Calculated properties

Task: estimate the RPBE result for a Ge-centred dangling bond with Si₂Ge back-bonds near the SiO2/Si0.25Ge0.75(001) interface with Si0.25Ge0.75 at its own relaxed lattice constant (0.9 Å into the Si0.25Ge0.75 from interface 1, total charge 0, reaction: among the atoms of Ge• + HCl, a step that breaks Cl-H and forms Ge-H and Si-Cl) (remark: one path at one site in one model; only one step of a longer route, starting from an intermediate; not checked against measurements).
Answer: energy change from the isolated neutral dangling bond and gaseous HCl to the initial state 0.86 eV

Task: estimate the r2SCAN result for a Si dangling bond with three Si back-bonds in the near-interface region of Si(001) covered by HfSiO4 (0.5 Å into the Si from interface 2, the lower (001) face of Si against HfSiO4, total charge 0, reaction: Si• + HCl → Si-Cl + H) (remark: one path at one site in one model; the released atom ends up bonded, not free; not checked against measurements).
Answer: energy change from the isolated neutral dangling bond and gaseous HCl to the initial state 0.20 eV and relative energy of the final state (zero: separated neutral dangling bond and HCl gas molecule) -1.12 eV

Q: What does r2SCAN+rVV10 give for a dangling bond on an In atom bonded to two P and one O, close to the interface of In-terminated InP(001) with Al2O3 (0.4 Å into the InP from interface 2, the lower cation-terminated (001) face of InP against Al2O3, total charge 0, reaction: In• + HCl → In-Cl + H) (remark: one path at one site in one model; the released atom ends up bonded, not free; may include a change elsewhere in the stack; not checked against measurements)?
A: The energy change from the isolated neutral dangling bond and gaseous HCl to the initial state is -0.08 eV, the energy at the top of the minimum-energy path relative to the unreacted neutral dangling bond and isolated HCl is 0.12 eV and the relative energy of the final state (zero: separated neutral dangling bond and HCl gas molecule) is -1.50 eV.

Q: What does r2SCAN+rVV10 give for a Si dangling bond (backed by three C) near the interface of SiO2 on the polar faces of 4H-SiC (model 3) (0.6 Å into the 4H-SiC from interface 1, the Si face, (0001), of 4H-SiC against SiO2, total charge 0, reaction: Si• + HCl → Si-Cl + H) (remark: one path at one site in one model; the released atom ends up bonded, not free; not checked against measurements)?
A: The energy change from the isolated neutral dangling bond and gaseous HCl to the initial state is -0.17 eV, the energy at the top of the minimum-energy path relative to the unreacted neutral dangling bond and isolated HCl is 0.33 eV and the relative energy of the final state (zero: separated neutral dangling bond and HCl gas molecule) is -2.58 eV.